Mg₃SSeTe(112̄0) (space group P3m1), d_slab = 10.6 Å / HSE06@PBE / calculated E<sub>gap</sub>: 2.94 eV
MoSeTe (space group P3m1), atomically thin sheet, 3-layer stack / HSE06@PBE / calculated E<sub>gap</sub>: 1.00 eV
Sn3SiO8 (space group R-3) / PBE0 / calculated E<sub>gap</sub>: 3.33 eV
monoclinic Ga2S3 (space group Cc), (010) surface, 6.6 Å film / HSE06@PBE / calculated E<sub>gap</sub>: 2.98 eV [expt.: bulk Ga2S3 (Cc): band gap 2.8 eV]